First-principles data

gas-phase reaction Ni(CH2CHCH2)2 → Ni + CH2CHCH2CH2CHCH2 / ωB97M(2)//PBE0-D3(BJ) (remark: not checked against measurements; far from the other functionals; a ground state's spin is unsure) / reaction enthalpy at 298 K 421.6 kJ/mol